DFT results

1. alpha-cristobalite SiO2 (101) surface, single silanol coverage 4.9 /nm², reaction O-WCl4* + ZnEt2 → O-WEtCl3* + ZnEtCl (ligand swap with a co-reactant; following O-H* + WCl5 → O-WCl4* + HCl; the grafted W is bonded to one O and one OH of the surface), 1.63 nm² cell: r²SCAN+rVV10 Bader charge of the reacting W atom at the transition state 2.41 e, Bader charge of the reacting Cl atom at the transition state -0.56 e, Bader charge of the reacting Zn atom at the transition state 0.87 e, Bader charge of the reacting C atom at the transition state -0.47 e
2. clean (001)-oriented slab of monoclinic WO3, ligand transfer O* + SO2Cl2 → O-SO2Cl* + Cl*, which hands Cl to a top W atom (originally bonded to 5 O), 1.08 nm² cell: r²SCAN+rVV10 Bader charge of the reacting W atom at the transition state 3.13 e, Bader charge of the reacting O atom at the transition state -0.90 e, Bader charge of the reacting S atom at the transition state 2.96 e, Bader charge of the reacting Cl atom at the transition state -0.45 e